Simulation summary

[r2SCAN on r2SCAN+rVV10 geometries] compacted amorphous SiO2, one HCl molecule, at one cell's bottleneck, in a ring of 10 Si and 10 O atoms, centred 2.08 Å from the nearest atom of the undisturbed glass, closest contact H to O 1.97 Å (remark: not checked against measurements; the glass is a bond-switching model; for the intact gas, which may also react with the glass): activation energy of permeability (peak of the lowest-barrier path across the glass, gas-phase reference) = 1.96 eV, E_a for diffusion (highest transition state on the easiest route through the glass vs. the most stable site) = 2.10 eV
[rev-vdW-DF2 on r2SCAN+rVV10 geometries] a-Si:H (10% H, H12Si108 cell), one H2O molecule (remark: not checked against measurements; a learned potential made the glass; for the intact gas, which may also react with the glass; in some cells the gas is partly an ion, which semilocal DFT favours, or a lower path may be missing, or what the saddle joins is unconfirmed, or one of the path's saddles is unconfirmed, so the barrier may be too low): 5-cell median of the bottleneck energy on the easiest permeation path through the glass, relative to the permeant in vacuum = 2.50 eV, median percolation barrier for diffusion through 5 glass cells, each measured from its deepest site = 3.07 eV
[rev-vdW-DF2 on r2SCAN+rVV10 geometries] hydrogen-containing amorphous carbon (36 at.% H, cell formula C96H54), one Xe atom, at one cell's bottleneck, in a ring of 24 C atoms, centred 1.79 Å from the nearest atom of the undisturbed glass, closest contact Xe to H 2.27 Å (remark: not checked against measurements; the glass is a bond-switching model): activation energy of permeability (peak of the lowest-barrier path across the glass, gas-phase reference) = 3.40 eV, E_a for diffusion (highest transition state on the easiest route through the glass vs. the most stable site) = 3.57 eV
[PBE0-D3(BJ) on r2SCAN+rVV10 geometries] HfAl2O5 in the amorphous state, one H2O molecule, at one cell's bottleneck, centred 1.72 Å from the nearest atom of the undisturbed glass, closest contact H to O 1.45 Å (remark: not checked against measurements; a learned potential made the glass; bonds of the glass change; for the intact gas, which may also react with the glass; the gas reacts beyond the saddle): activation energy of permeability (peak of the lowest-barrier path across the glass, gas-phase reference) = 2.00 eV, E_a for diffusion (highest transition state on the easiest route through the glass vs. the most stable site) = 2.91 eV
[rev-vdW-DF2 on r2SCAN+rVV10 geometries] amorphous SiO2 containing one OH for every six silicon atoms (simulated as Si36O75H6), one He atom, at one cell's bottleneck, centred 2.49 Å from the nearest atom of the undisturbed glass, closest contact He to O 2.55 Å (remark: not checked against measurements; the glass is a bond-switching model): activation energy of permeability (peak of the lowest-barrier path across the glass, gas-phase reference) = 0.08 eV, E_a for diffusion (highest transition state on the easiest route through the glass vs. the most stable site) = 0.14 eV
[r2SCAN on r2SCAN+rVV10 geometries] organosilica glass (SiCOH) with Si:CH3 = 3:2 (model composition Si27C18O45H54), one HCl molecule, at one cell's bottleneck, centred 1.39 Å from the nearest atom of the undisturbed glass, closest contact H to O 1.99 Å (remark: not checked against measurements; the glass is a bond-switching model): activation energy of permeability (peak of the lowest-barrier path across the glass, gas-phase reference) = 0.70 eV, E_a for diffusion (highest transition state on the easiest route through the glass vs. the most stable site) = 0.88 eV
[rev-vdW-DF2 on r2SCAN+rVV10 geometries] low-k organosilicate glass (SiCOH) with a 1:1 CH3:Si ratio (Si22C22O33H66 supercell), one NH3 molecule, at one cell's bottleneck, centred 1.79 Å from the nearest atom of the undisturbed glass, closest contact H to H 2.21 Å (remark: not checked against measurements; the glass is a bond-switching model; what the saddle joins is unconfirmed; the barrier is only a lower bound for its path; a lower path may be missing): activation energy of permeability (peak of the lowest-barrier path across the glass, gas-phase reference) = 0.07 eV, E_a for diffusion (highest transition state on the easiest route through the glass vs. the most stable site) = 0.52 eV
[r2SCAN+rVV10] amorphous SiBCN with 8% H (modelled as Si28B24N54C8H10), one Kr atom, at one cell's bottleneck, in a ring of 5 Si, 4 B, 1 C and 8 N atoms, centred 1.68 Å from the nearest atom of the undisturbed glass, closest contact Kr to H 1.94 Å (remark: not checked against measurements; the glass is a bond-switching model): activation energy of permeability (peak of the lowest-barrier path across the glass, gas-phase reference) = 1.10 eV, E_a for diffusion (highest transition state on the easiest route through the glass vs. the most stable site) = 1.42 eV, zero-point contribution to the permeation barrier = 0.02 eV
[r2SCAN+rVV10] amorphous ZrO2, one Kr atom, at one cell's bottleneck, in a ring of 5 Zr and 5 O atoms, centred 1.68 Å from the nearest atom of the undisturbed glass, closest contact Kr to O 2.55 Å (remark: not checked against measurements; a learned potential made the glass; bonds of the glass change; a lower path may be missing): activation energy of permeability (peak of the lowest-barrier path across the glass, gas-phase reference) = 6.54 eV, E_a for diffusion (highest transition state on the easiest route through the glass vs. the most stable site) = 4.07 eV, zero-point contribution to the permeation barrier = 0.03 eV
[r2SCAN on r2SCAN+rVV10 geometries] Al2O3 in the amorphous state, one Ar atom, at one cell's bottleneck, in a ring of 5 Al and 5 O atoms, centred 1.87 Å from the nearest atom of the undisturbed glass, closest contact Ar to O 2.41 Å (remark: not checked against measurements; a learned potential made the glass; bonds of the glass change): activation energy of permeability (peak of the lowest-barrier path across the glass, gas-phase reference) = 5.41 eV, E_a for diffusion (highest transition state on the easiest route through the glass vs. the most stable site) = 4.36 eV
[r2SCAN+rVV10] amorphous carbon-doped silicon oxide (SiCOH) with a methyl/Si molar ratio of one third (represented by Si30C10O55H30), one HF molecule, at one cell's bottleneck, centred 1.83 Å from the nearest atom of the undisturbed glass, closest contact F to H 2.10 Å (remark: not checked against measurements; the glass is a bond-switching model; the gas only turns or shifts at the saddle; a lower path may be missing): activation energy of permeability (peak of the lowest-barrier path across the glass, gas-phase reference) = -0.13 eV, E_a for diffusion (highest transition state on the easiest route through the glass vs. the most stable site) = 0.39 eV, zero-point contribution to the permeation barrier = 0.04 eV
[PBE0-D3(BJ) on r2SCAN+rVV10 geometries] borophosphosilicate glass (BPSG) with 3 B and 2 P atoms per 14 Si atoms (Si28B6P4O75 cell), one HF molecule, at one cell's bottleneck, in a ring of 5 Si, 1 B, 1 P and 7 O atoms, centred 2.23 Å from the nearest atom of the undisturbed glass, closest contact H to O 1.66 Å (remark: not checked against measurements; the glass is a bond-switching model; for the intact gas, which may also react with the glass): activation energy of permeability (peak of the lowest-barrier path across the glass, gas-phase reference) = 0.01 eV, E_a for diffusion (highest transition state on the easiest route through the glass vs. the most stable site) = 0.65 eV
[r2SCAN+rVV10] amorphous Si36F8O68 representing fluorosilicate glass (SiOF) with 7 at.% F, one triplet O2 molecule, at one cell's bottleneck, centred 2.51 Å from the nearest atom of the undisturbed glass, closest contact O to F 2.64 Å (remark: not checked against measurements; the glass is a bond-switching model; the search can miss sites where the gas takes an electron or reacts): activation energy of permeability (peak of the lowest-barrier path across the glass, gas-phase reference) = -0.02 eV, E_a for diffusion (highest transition state on the easiest route through the glass vs. the most stable site) = 0.27 eV, zero-point contribution to the permeation barrier = 0.04 eV
[PBE0-D3(BJ) on r2SCAN+rVV10 geometries] Si32C16O48H32 supercell representing OSG (SiCOH) with one CH2 bridge per three oxygen bridges, one NH3 molecule, at one cell's bottleneck, in a ring of 8 Si, 3 C and 5 O atoms, centred 2.3 Å from the nearest atom of the undisturbed glass, closest contact H to H 1.88 Å (remark: not checked against measurements; the glass is a bond-switching model): activation energy of permeability (peak of the lowest-barrier path across the glass, gas-phase reference) = 0.16 eV, E_a for diffusion (highest transition state on the easiest route through the glass vs. the most stable site) = 0.62 eV
[rev-vdW-DF2 on r2SCAN+rVV10 geometries] amorphous AlN, one H2 molecule (remark: not checked against measurements; a learned potential made the glass; for the intact gas, which may also react with the glass; may be too low, as a cell with no path isn't counted): 4-cell median of the bottleneck energy on the easiest permeation path through the glass, relative to the permeant in vacuum = 4.11 eV, median percolation barrier for diffusion through 4 glass cells, each measured from its deepest site = 3.69 eV
[PBE0-D3(BJ) on r2SCAN+rVV10 geometries] glassy phosphosilicate network of composition Si32P4O74 with 0.125 P atoms per Si, one NO molecule (remark: not checked against measurements; the glass is a bond-switching model; the search can miss sites where the gas takes an electron or reacts): 5-cell median of the bottleneck energy on the easiest permeation path through the glass, relative to the permeant in vacuum = 0.69 eV, median percolation barrier for diffusion through 5 glass cells, each measured from its deepest site = 0.96 eV